Calculated properties

Within r2SCAN, Na2CaGeCl6 (R3) (-0.75% biaxial strain in the (0001) plane) is found to have a static dielectric constant of 14.2.
Within PBEsol, bismuth gallium oxide (BiGaO3) (Cm) (P = 9 GPa) (remark: doubtful: two programs disagree under PBEsol) is found to have a static dielectric constant of 143.1.
Al4ScSb4P (I-4) was studied in r2SCAN, where its static dielectric constant equals 12.1.
Within PBEsol, ordered NaLi2P0.5Sb0.5 (Pmm2) (remark: doubtful) is found to have a static dielectric constant of 13.9.